YCoGe3 [I4mm]
functional: DFT-r2SCAN
reflectance at a wavelength of 450 nm: 55 %
reflectance at a wavelength of 550 nm: 58 %
reflectance at a wavelength of 633 nm: 59 %
reflectance at a wavelength of 650 nm: 59 %

Ba2Cu3ZnGe4 [P-4m2]
functional: DFT-r2SCAN
reflectance at a wavelength of 450 nm: 42 %
reflectance at a wavelength of 550 nm: 40 %
reflectance at a wavelength of 633 nm: 48 %
reflectance at a wavelength of 650 nm: 49 %

ScMnRh2 [P4/mmm]
functional: DFT-r2SCAN
reflectance at a wavelength of 450 nm: 44 %
reflectance at a wavelength of 550 nm: 48 %
reflectance at a wavelength of 633 nm: 52 %
reflectance at a wavelength of 650 nm: 54 %

CuSeS [P2_13]
functional: DFT-r2SCAN
reflectance at a wavelength of 450 nm: 37 %
reflectance at a wavelength of 550 nm: 25 %
reflectance at a wavelength of 633 nm: 11 %
reflectance at a wavelength of 650 nm: 10 %

Co4ZnGa5 [P4/mmm]
functional: DFT-r2SCAN
reflectance at a wavelength of 450 nm: 54 %
reflectance at a wavelength of 550 nm: 55 %
reflectance at a wavelength of 633 nm: 54 %
reflectance at a wavelength of 650 nm: 55 %

Cs3In2I7 [I4/mmm]
functional: r2SCAN+rVV10
reflectance at a wavelength of 450 nm: 13 %
reflectance at a wavelength of 550 nm: 13 %
reflectance at a wavelength of 633 nm: 9 %
reflectance at a wavelength of 650 nm: 9 %

Ti3Nb3Si4 [Amm2]
functional: DFT-r2SCAN
reflectance at a wavelength of 450 nm: 47 %
reflectance at a wavelength of 550 nm: 48 %
reflectance at a wavelength of 633 nm: 52 %
reflectance at a wavelength of 650 nm: 53 %

TiGeSi [Cmcm]
functional: DFT-r2SCAN
reflectance at a wavelength of 450 nm: 51 %
reflectance at a wavelength of 550 nm: 51 %
reflectance at a wavelength of 633 nm: 52 %
reflectance at a wavelength of 650 nm: 52 %

Ba2CdGa7 [P-4m2]
functional: DFT-r2SCAN
reflectance at a wavelength of 450 nm: 60 %
reflectance at a wavelength of 550 nm: 57 %
reflectance at a wavelength of 633 nm: 59 %
reflectance at a wavelength of 650 nm: 58 %

double perovskite BaPrMn2O6
functional: r2SCAN+U
reflectance at a wavelength of 450 nm: 8 %
reflectance at a wavelength of 550 nm: 15 %
reflectance at a wavelength of 633 nm: 21 %
reflectance at a wavelength of 650 nm: 21 %

YHfNi2 [P4/mmm]
functional: DFT-r2SCAN
reflectance at a wavelength of 450 nm: 43 %
reflectance at a wavelength of 550 nm: 43 %
reflectance at a wavelength of 633 nm: 42 %
reflectance at a wavelength of 650 nm: 43 %

ZrNbSe4 [P2/m]
functional: r2SCAN+rVV10
reflectance at a wavelength of 450 nm: 24 %
reflectance at a wavelength of 550 nm: 34 %
reflectance at a wavelength of 633 nm: 39 %
reflectance at a wavelength of 650 nm: 41 %

ZrPt2Zn [Pmmn]
functional: DFT-r2SCAN
reflectance at a wavelength of 450 nm: 50 %
reflectance at a wavelength of 550 nm: 52 %
reflectance at a wavelength of 633 nm: 54 %
reflectance at a wavelength of 650 nm: 54 %

Hf3Zr2In2 [C2/m]
functional: DFT-r2SCAN
reflectance at a wavelength of 450 nm: 50 %
reflectance at a wavelength of 550 nm: 52 %
reflectance at a wavelength of 633 nm: 56 %
reflectance at a wavelength of 650 nm: 56 %

Ni2PtAu [Pmmm]
functional: DFT-r2SCAN
reflectance at a wavelength of 450 nm: 58 %
reflectance at a wavelength of 550 nm: 64 %
reflectance at a wavelength of 633 nm: 69 %
reflectance at a wavelength of 650 nm: 69 %

Ru2Ga [I4/mmm]
functional: DFT-r2SCAN
reflectance at a wavelength of 450 nm: 64 %
reflectance at a wavelength of 550 nm: 59 %
reflectance at a wavelength of 633 nm: 58 %
reflectance at a wavelength of 650 nm: 59 %